| compound | case | functional | remark | ω_harm [cm⁻¹] |
|---|---|---|---|---|
| α-cristobalite SiO2(101) surface with 4.9 single silanol groups per nm² | band of the Mo-O stretch of O bonded to Mo (mixed with the Si-O stretch of O bonded to Mo and Si; the lower in wavenumber of 2 such; one mode per cell) at the reacting site after the step O-MoOCl3* + H → O-MoOCl2* + HCl (earlier: MoOCl4 binds at O-H and loses Cl as HCl), 1.6 nm² cell | rev-vdW-DF2 | such values missed their lab check in r2SCAN+rVV10; the product may have lower forms | 975 |